Within r2SCAN molecular dynamics, the recoil ejection of AlCl from the surface of chlorinated α-Al2O3(0001), with 5.1 terminal Cl and 5.1 bridging OH per nm² (kick along the outward normal to the group fragment of 1 Al and 1 Cl as a whole, which has 3 Al-O bonds to the surface and whose Al lies 2.09 Å below the highest atom, 1.37 nm² cell at 0 K, one trajectory after a recoil of 20.64 eV) is found to have a magnetic moment within the fragment of 1 Al and 1 Cl's atomic spheres (at 6.78 fs) of 0.00 μB, a magnetic moment within the fragment of 1 Al and 1 Cl's atomic spheres (at 13.74 fs) of 0.00 μB, a magnetic moment within the fragment of 1 Al and 1 Cl's atomic spheres (at 21.14 fs) of 0.00 μB, a magnetic moment within the fragment of 1 Al and 1 Cl's atomic spheres (at 30.76 fs) of 0.27 μB, a magnetic moment within the fragment of 1 Al and 1 Cl's atomic spheres (at 41.26 fs) of 0.56 μB and a magnetic moment within the fragment of 1 Al and 1 Cl's atomic spheres (at 53.26 fs) of 0.49 μB.